First-principles data

- CuTeCl5 (P4/n, #85): r2SCAN+U+rVV10 density 3.46 g/cm³, energy above competing phases 31 meV/atom
- RbNaMo2O4 (R-3m, #166): r2SCAN+U density 5.71 g/cm³, energy above competing phases 48 meV/atom
- NbOCl2 (C2, #5): r2SCAN+rVV10 density 3.71 g/cm³, energy above competing phases -37 meV/atom, cohesive energy 5.19 eV/atom
- Hf4Ni4Ga2SbAs (I-42m, #121): r2SCAN meta-GGA density 10.41 g/cm³, energy above competing phases 25 meV/atom, cohesive energy 5.33 eV/atom
- Ga5P3Se3 (Pc, #7): r2SCAN+rVV10 density 4.64 g/cm³, energy above competing phases 3 meV/atom, cohesive energy 3.68 eV/atom
- Sc4SeS3 (Cmmm): r2SCAN meta-GGA density 4.01 g/cm³, energy above competing phases 32 meV/atom, cohesive energy 5.48 eV/atom, states at Fermi level 0.46 per eV per atom
- Li2O (Fm-3m, #225): r2SCAN meta-GGA density 2.08 g/cm³, energy above competing phases -734 meV/atom, cohesive energy 3.98 eV/atom; vs experiment: density 2010 kg/m³ (298 K, theoretical density), cohesive energy 1168 kJ/mol (atomization energy of the solid, per formula unit)
- FeZnGaGe (P42nm, #102): r2SCAN meta-GGA density 7.15 g/cm³, energy above competing phases 89 meV/atom, cohesive energy 3.18 eV/atom
- NdInO3 (P63cm, #185): r2SCAN+rVV10 density 6.81 g/cm³, energy above competing phases 19 meV/atom
- ordered BaSb1.5As0.5 (Pm, #6): r2SCAN+rVV10 density 5.83 g/cm³, energy above competing phases 14 meV/atom, cohesive energy 3.55 eV/atom, states at Fermi level 0.25 per eV per atom
- Fe3Ge2O8 (P21/c, #14): r2SCAN+U density 5.03 g/cm³, energy above competing phases 14 meV/atom
- BiSnTe (P-3m1): r2SCAN meta-GGA density 7.65 g/cm³, energy above competing phases 88 meV/atom, cohesive energy 2.69 eV/atom, states at Fermi level 0.04 per eV per atom